Calculated properties

We ran rSCAN on the neutral V(Ga) defect in MgScGaO4 (No. 74) (vs. pure elements, 28 atoms/cell) (remark: doubtful: it includes the strain energy of another functional's geometry) and found that its defect formation energy is 9.32 eV.